PBEsol on HSE06 geometries predicts that Sr_{Ga} in β-gallium oxide (C2/m, no. 12) (charge +2, spin 3/2, on the Ga site with 6 O at a mean 2.00 Å, about Cs symmetry, nucleus: Ga with 4 O at 1.81 to 1.87 Å, 3.89 Å from the atom with the most spin, mean of 2 alike) (remark: a lower, rearranged state exists; a state with opposed spins is lower; the ground state is unsure; the isotropic part lacks core polarization) has a gallium-69 contact hyperfine constant of -16.1 MHz and a dipolar hyperfine coupling T(⁶⁹Ga) (A∥ = A_iso + 2T) of -0.42 MHz.
DD-PBE0 on HSE06 geometries gives Mo_{i} in GaN (gallium nitride) (charge +1, spin 1/2, about C3v symmetry, nucleus: Ga with 4 N at 1.92 to 1.95 Å, 4.13 Å from the atom with the most spin, mean of 3 alike) (remark: the isotropic part lacks core polarization) a gallium-69 contact hyperfine constant of -6.15 MHz and a dipolar hyperfine coupling T(⁶⁹Ga) (A∥ = A_iso + 2T) of 0.89 MHz.